DFT results

PBEsol gives orthorhombic Al$_{2}$PoTe$_{2}$ [Imm2] a bulk modulus B of 27 GPa.
r2SCAN predicts that Sn2HfO4 [P42/mbc] has a bulk modulus B of 64 GPa.
PET-OMAD-S (machine-learned potential) gives rhombohedral Ge$_{7}$SSe$_{5}$Te [R3m] a bulk modulus B of 43 GPa.
MACE-MPA-0 (machine-learned potential) predicts that monoclinic Ni$_{3}$AgIn$_{2}$Bi [Cm] has a bulk modulus B of 78 GPa.
PBEsol gives tetragonal Ca$_{2}$Ti$_{2}$O$_{5}$ [P4/mmm] a bulk modulus B of 152 GPa.
PET-MAD-S 1.6 (machine-learned potential) predicts that TiV3Rh12 [Im-3m] has a bulk modulus B of 233 GPa.
SevenNet-l3i5 (machine-learned potential) gives rhombohedral PdAu$_{2}$In$_{4}$ [R-3m] a bulk modulus B of 68 GPa.
PET-MAD-S 1.6 (machine-learned potential) gives rhombohedral Cd$_{3}$HgSe$_{4}$ [R3m] a bulk modulus B of 48 GPa.
PET-OMat-S (machine-learned potential) gives V2ReAl [P42/mmc] a bulk modulus B of 200 GPa.
SevenNet-0 (machine-learned potential) gives Zn₄SSeTe₂ [C2/m] a bulk modulus B of 71 GPa.
r2SCAN predicts that Pd7Cd [Fm-3m] has a bulk modulus B of 170 GPa.
PET-OMat-S (machine-learned potential) predicts that orthorhombic Co$_{2}$Pd$_{2}$Si [Cmmm] has a bulk modulus B of 155 GPa.